Calculated properties

ωB97M-V//ωB97X-D3(BJ) predicts that the gas-phase dissociation GeCl2(NEtMe)⁺ → GeCl2⁺ + NEtMe (remark: not checked against measurements; the ion is at best metastable) has a dissociation energy at 0 K of 3.96 eV.

ωB97M-V//ωB97X-D3(BJ) gives the gas-phase dissociation BiMe3⁺ → BiMe2⁺ + CH3 (remark: not checked against measurements) a dissociation energy at 0 K of 1.35 eV.

ωB97M-V//ωB97X-D3(BJ) gives the gas-phase dissociation GaMe2(OiPr)⁻ → GaMe2⁻ + OiPr (remark: not checked against measurements) a dissociation energy at 0 K of 3.15 eV.

ωB97M-V//ωB97X-D3(BJ) gives the gas-phase dissociation iPrOH⁺ → OiPr + H⁺ (parent molecule: isopropanol) (remark: not checked against measurements) a dissociation energy at 0 K of 8.04 eV.

ωB97M-V//ωB97X-D3(BJ) predicts that the gas-phase dissociation SiH2(vinyl)⁺ → SiH2 + C2H3⁺ (remark: not checked against measurements) has a dissociation energy at 0 K of 4.51 eV.

ωB97M-V//ωB97X-D3(BJ) predicts that the reaction TiCl₃(NH₃)⁺(g) → TiCl₂(NH₃)⁺(g) + Cl(g) (remark: not checked against measurements; unsure, as CCSD(T) disagrees) has a dissociation energy at 0 K of 3.68 eV.

ωB97M-V//ωB97X-D3(BJ) predicts that the gas-phase dissociation MoO2Cl2(NMe3)⁻ → MoO2Cl(NMe3) + Cl⁻ (remark: not checked against measurements) has a dissociation energy at 0 K of 1.99 eV.

ωB97M-V//ωB97X-D3(BJ) gives the gas-phase reaction CClBrI₂⁻ → CBrI₂⁻ + Cl (remark: not checked against measurements) a dissociation energy at 0 K of 2.36 eV.

ωB97M-V//ωB97X-D3(BJ) gives the gas-phase dissociation BCl3(PH3)⁺ (in loosely held pieces) → BCl3 + PH3⁺ (remark: not checked against measurements; DFT may falsely share the charge between the ion's pieces) a dissociation energy at 0 K of 0.59 eV.

ωB97M-V//ωB97X-D3(BJ) predicts that the gas-phase dissociation AlCl2(NHtBu)⁻ → AlCl(NHtBu) + Cl⁻ (remark: not checked against measurements) has a dissociation energy at 0 K of 2.17 eV.

ωB97M-V//ωB97X-D3(BJ) predicts that loss of OH from gas-phase GeO(OH)₂⁺ to form GeO(OH)⁺ (remark: not checked against measurements) has a dissociation energy at 0 K of 3.06 eV.

ωB97M-V//ωB97X-D3(BJ) predicts that the splitting of a free, rearranged SiH₂(AsH₃)⁺ ion into neutral SiH(AsH₃) and a singly charged hydrogen cation (remark: not checked against measurements) has a dissociation energy at 0 K of 9.61 eV.

ωB97M-V//ωB97X-D3(BJ) predicts that N₂⁺ formation by elimination of neutral Mo(CO)₄ from gas-phase Mo(CO)₄(N₂)⁺ (remark: not checked against measurements; far from the other functionals) has a dissociation energy at 0 K of 9.05 eV.

ωB97M-V//ωB97X-D3(BJ) predicts that the gas-phase dissociation HfCp⁺ → Hf + Cp⁺ (remark: not checked against measurements; a ground state's spin is unsure; spin-contaminated; an atom's spin-orbit lowering may be too small) has a dissociation energy at 0 K of 6.55 eV.

ωB97M-V//ωB97X-D3(BJ) gives the gas-phase dissociation SnMe3(OSiH3)⁻ → SnMe3 + SiH3O⁻ (remark: not checked against measurements; the ion is at best metastable; a dipole-bound anion wouldn't show in this basis) a dissociation energy at 0 K of 1.13 eV.

ωB97M-V//ωB97X-D3(BJ) gives the gas-phase dissociation Ti(MeCp)Br3⁻ → TiBr3 + MeCp⁻ (remark: not checked against measurements) a dissociation energy at 0 K of 4.01 eV.